Task: estimate the r²SCAN ΔSCF on r²SCAN+rVV10 geometries result for a Si atom (in a molecule with no bond to the surface; bonded to N and 3 C) of intact adsorbed SiMe3(NH2) on OH-terminated α-cristobalite SiO2(101) bearing 4.9 single Si–OH groups per square nanometer (surface coverage 0.61 nm⁻²) (remark: its lab check passed, but had no case like this).
Answer: E_B(Si 2p3/2) (adsorbate-free surface E_vac = 0, calibrated to one experimental line) 106.13 eV, E_B(Si 2p3/2) − E_B(substrate Si 2p3/2) -2.51 eV, ΔBE_initial(Si 2p3/2) vs. substrate peak -2.20 eV and Si 2p3/2 final-state shift vs. the substrate line -0.31 eV